Simulation summary

hafnium titanium arsenide (HfTi₃As₄) (P3m1, #156) was studied in DFT (r2SCAN), where its absorption of a small sphere in water (400 to 700 nm) equals 15 μm²/μm³ and its absorption of a small sphere in water (700 to 1350 nm) equals 5.7 μm²/μm³.
Within r2SCAN+rVV10, Ba₆Te₃Se₂S (C2/m, #12) is found to have a field gradient Vzz (Se) of -1.46 ×10²¹ V/m², a field gradient's asymmetry (Se) of 0.31, a field gradient Vzz (S) of -0.62 ×10²¹ V/m², a field gradient's asymmetry (S) of 0.74, a quadrupole coupling size (S) of 1.04 MHz and a highest NQR line (S) of 0.563 MHz.
potassium manganese indium oxide (K₂MnIn₂O₆) (C2/m, #12) was studied in r2SCAN+U shifted to the HSE06 gap, where its refractive index at 589 nm (perpendicular to the ab plane) equals 1.89, its refractive index at 589 nm (along a) equals 2.07 and its refractive index at 589 nm (along b) equals 2.08.
SiS (Cmc2₁, #36) was studied in r2SCAN+SOC, where its valence spin splitting equals 0.00 meV and its conduction spin splitting equals 0.00 meV.
ScZr₂Ti intermetallic (Pmmn, #59) was studied in DFT (r2SCAN), where its resistivity times mean free path along worst axis equals 34.1 ×10⁻¹⁶ Ω m².
Ta₂Nb₈Rh intermetallic (C2/m, #12) was studied in DFT (r2SCAN), where its calculated band gap equals 0.0 eV.
CaYSn₆ intermetallic (P4/mmm, #123) was studied in DFT (r2SCAN), where its plasma frequency equals 6.27 eV, its rms Fermi velocity equals 9.60 ×10⁵ m/s, its resistivity times mean free path equals 12.8 ×10⁻¹⁶ Ω m², its lowest plasma frequency equals 6.04 eV, its highest plasma frequency equals 6.71 eV and its resistivity times mean free path along best axis equals 11.3 ×10⁻¹⁶ Ω m².
Within r2SCAN+SOC, C16H11ClOSe (P-1) is found to have a valence spin splitting of 0.00 meV, a valence spin splitting coefficient α of 0.00 eV Å, a conduction spin splitting of 0.00 meV and a conduction spin splitting coefficient α of 0.00 eV Å.
Within DFT (r2SCAN), Ca₂Pd₃PtSn₄ intermetallic (P4̄m2, #115) is found to have a width of hyperbolic range of 0.00 eV and a mean interband ε2 from 800 to 2500 nm of 39.
Within r2SCAN+rVV10, Y₄NiTeSe₂ (P2/m, #10) is found to have a net moment of 0.0 μB/atom.
Within hybrid DFT (HSE06), niobium manganese iron germanide (NbMnFeGe) (F4̄3m, #216) is found to have a calculated band gap of 0.0 eV.
Within r2SCAN+rVV10, C24H20AlCl4P (I-4) is found to have a field gradient Vzz (Al) of 0.50 ×10²¹ V/m², a field gradient's asymmetry (Al) of 0.00, a quadrupole coupling size (Al) of 1.75 MHz, a highest NQR line (Al) of 0.526 MHz, a field gradient Vzz (P) of -0.014 ×10²¹ V/m² and a field gradient's asymmetry (P) of 0.00.